| Crystal | Symmetry | Case | Method | net magnetic moment μ [μB per atom] |
|---|---|---|---|---|
| NiAs-type CrSb | - | +2% uniaxial strain along [11-20], other dimensions held | PBE+rVV10L | 1.43 |
| Fe2CoPd2 | I4mm | - | WC | 1.57 |
| Nb2TiVO8 | Pmmm | - | LDA | 0.18 |
| FeCo3PtNi3 | P-4m2 | +1.6% uniaxial strain along [001] | vdW-DF-C09 | 1.22 |
| Mn2PBr | Cm | - | PBE | 0.00 |
| ZnNi3O4 | R-3m | +1% biaxial strain in the (0001) plane | PBEsol+U | 0.00 |
| Cr3MnSe4 | P2/m | +3.6% uniaxial strain along [100], other dimensions held | r2SCAN | 0.10 |
| spherocobaltite (CoCO3) | - | - | LDA | 0.00 |